First-principles data

r2SCAN run on rhombohedral AsBa2 (R-3m, #166) (remark: the magnetic order is undecided) finished: net magnetization = 0.29 μB per atom
r2SCAN+U run on monoclinic Al3H4NiO8 (P2_1, #4) finished: shear modulus = 101 GPa, Young's modulus E = 247 GPa
r2SCAN run on triclinic In2Si2Sn3 (P-1, #2) finished: mass density = 5.50 g cm⁻³, E_hull (compound itself excluded from the hull) = 79 meV atom⁻¹, cohesive energy = 3.34 eV/atom, DOS at the Fermi level = 0.09 per eV per atom
r2SCAN run on orthorhombic HfP2S6 (Fdd2, #43) finished: mass density = 2.88 g cm⁻³, E_hull (compound itself excluded from the hull) = -35 meV atom⁻¹, cohesive energy = 4.23 eV/atom
r2SCAN run on tetragonal AgAlO4Zn2 (I-42m, #121) finished: formation energy per atom = -1.82 eV/atom
r2SCAN+rVV10 run on triclinic In2SbTe5 (P1, #1) finished: mass density = 5.79 g cm⁻³, E_hull (compound itself excluded from the hull) = 34 meV atom⁻¹, cohesive energy = 2.85 eV/atom, DOS at the Fermi level = 0.21 per eV per atom
r2SCAN+rVV10 run on monoclinic C2O5Zr (C2/c, #15) finished: mass density = 2.90 g cm⁻³, E_hull (compound itself excluded from the hull) = 105 meV atom⁻¹, cohesive energy = 6.55 eV/atom
r2SCAN run on monoclinic CaO4S (Cm, #8) finished: calculated smallest valence-to-conduction band separation at the same k-point = 5.90 eV